{"compound": "N1 O1 Ti2 (11-20)", "space_group": "R-3m", "system": "7.5 Å slab", "method": "SevenNet-l3i5 (machine-learned potential)", "γ_surf [J/m2]": 1.90}